First-principles data

Within r2SCAN + spin-orbit coupling, Rh2CoTa (P4/mmm) is found to have an orbital moments (spins along c, Rh) of 0.009 μB, an orbital moments (spins along a, Ta) of -0.012 μB and an orbital moments (spins along a, Rh) of 0.006 μB. Within r2SCAN meta-GGA, the 193Ir Mössbauer resonance in IrTiSr2O6 (C2/m) is found to have a quadrupole splitting (Ir) of 0.08 mm/s. Within r2SCAN + spin-orbit coupling, In2Ca4N (I41/amd) (remark: The undoped crystal's own electrons and holes change the coefficient by 10 μV/K or more up to 10²⁰ per cm³ at 300 K, up to 10²¹ at 600 K and up to 10²¹ at 900 K, and the second set's often at heavier doping and lower temperature too. Those values hang on the overlap, and on giving electrons and holes the same relaxation time. r2SCAN can close a real gap. HSE06 gives these bands no gap) is found to have a undoped Seebeck coefficient with scattering by density of states (600 K) of -9 μV/K and a undoped Seebeck coefficient with scattering by density of states (900 K) of -8 μV/K. Within r2SCAN + spin-orbit coupling, La5Co2Ni (I4/mcm) is found to have a magnetic anisotropy energy of -0.20 meV per magnetic atom. HfIrGa2 (Cmcm) was studied in r2SCAN meta-GGA, where its quadrupole coupling size (Ir) equals 345 MHz and its highest NQR line (Ir) equals 181 MHz. Within r2SCAN meta-GGA, Al3Co3Si (R-3m) is found to have a colour CIELAB (a*) of 2. The P self-interstitial (P_i) in ordered AlAs0.5P0.5 (P-4m2) was studied in r2SCAN with HSE06 band edges (remark: further charges may be stable), where its transition level above valence band (+3/+1) equals 0.17 eV and its transition level below conduction band (+3/+1) equals 1.75 eV. Within r2SCAN meta-GGA, the 197Au Mössbauer resonance in AlInAu (P4/nmm) is found to have a quadrupole splitting (Au) of 0.07 mm/s.